Calculated properties

orthorhombic Y₃Ni₄Pb₄ [No. 71] / r2SCAN / calculated density: 9.714 g/cm3 / mean nearest-neighbor separation: 2.761 Å / unit-cell edge length a: 4.417 Å / unit-cell parameter b: 7.138 Å / unit-cell parameter c: 14.43 Å / average first-shell bond length around the Pb site: 2.899 Å
trigonal RuIrCo [No. 156], at 8 GPa / PBEsol / volume change: -2.425 %
tetragonal Pd₈Te [No. 139], +2.25% uniaxial strain along [110] / MACE-MPA-0 (machine-learned potential) / volume per atom: 16.0 Å³ per atom
Ba3CaTe2Se2 [Imm2] / PET-MAD-S 1.6 (machine-learned potential) / VRH shear modulus G: 22.09 GPa / Hill-averaged Young's modulus: 55.23 GPa / maximum zone-centre vibrational frequency of the computational cell: 175.5 1/cm / relative energy E_rel (reference: Cmmm ordering): -25.55 meV atom⁻¹ / Poisson's ratio (Voigt–Reuss–Hill average): 0.250 / isotropic aggregate V_P: 3.708 km/s
Tl2NbO3F [I4mm], -1.5% uniaxial strain along [100], other dimensions held / PBEsol (remark: doubtful) / average electron effective mass: 0.44 m₀
orthorhombic SrAu₂GeO₄ [No. 23], -3% uniaxial strain along [010], other dimensions held / HSE06 / mean nearest-neighbor separation: 1.935 Å / shortest Au–neighbor distance in the first coordination shell: 2.059 Å / distance from Au to its farthest first-shell neighbor: 2.059 Å
orthorhombic Cu₂AlBS₄ [No. 39] / DSH / computed energy band gap: 2.39 eV
SbSc3S4Te2 [Cm] / r2SCAN / harmonic average of the effective mass of holes over crystal directions: 1.268 m₀
tetragonal CaFeNiSi₂ [No. 119] / HSE06 (remark: without LO-TO splitting) / maximum zone-center phonon frequency (no LO-TO splitting): 392 1/cm
hexagonal TlCuSe [No. 194], on the lattice of KCuSe / HSE12 / computed E_g^dir: 1.058 eV / median optical excitation energy: 4.129 eV
rhombohedral KSmO₂ [No. 166], +1.5% uniaxial strain along [11-20] / HSE06 / magnetic moment per atom: 1.25 μB/atom
rhombohedral BaIrRh₂In₄ [No. 166] / PBEsol / volume per atom: 22.0 Å³ per atom